DFT results

Formula; Symmetry; Case; Functional; Remark; ΔE relative to the R3m configuration [meV per atom]
RhIr3CaSr; #166; R-3m site ordering, fraction of unlike pairs = 25%; mBEEF; doubtful: it includes the strain energy of another functional's geometry; -8.156
InBi3Se6; #166; R-3m site ordering, fraction of unlike pairs = 0%; MACE-MPA-0 (machine-learned potential); doubtful: it includes the strain energy of another functional's geometry; 3.648
AlGa3N3P; #160; Cm site ordering, fraction of unlike pairs = 50%; RPA@r²SCAN; -; 0.008
Bi3SbTe6; #166; R-3m site ordering, fraction of unlike pairs = 17%; GFN1-xTB (tight binding); -; -3.239
AgNiCo3Nb; #9; -; HSE06; doubtful: it includes the strain energy of another functional's geometry; -1.638
ZnBe3Te3S; #44; Cm site ordering, fraction of unlike pairs = 42%; HSE12; doubtful: it includes the strain energy of another functional's geometry; 6.795
Pb7Se3Te4; #166; R-3m site ordering, fraction of unlike pairs = 43%; r2SCAN; -; -0.446
NbAg3SeTe3; #46; -; LDA; doubtful: it includes the strain energy of another functional's geometry; 2.372
TaRuCu3Pt; Cc; -; HISS; doubtful: it includes the strain energy of another functional's geometry; -10.54
NbRb3Se3Te; #8; Cm site ordering, fraction of unlike pairs = 53%; LDA; doubtful: it includes the strain energy of another functional's geometry; 0.093
Mo3WSe8; Cm; -; HSE06+D3; -; 0.013
Fe3TiHfSb2; #8; ordered, space group Cm; MACE-MPA-0 (machine-learned potential); -; 18.65